compound	space group	theory	E_f [eV/atom]
Li3Mn2CAs2	C2/m	r²SCAN	-0.55
CoLa₂LuO₆	#14	r²SCAN	-3.14